Calculated properties

formula  symmetry  theory  atomic volume [A^3/atom]
Ba2Au  Cmce  DFT (LDA)  45.4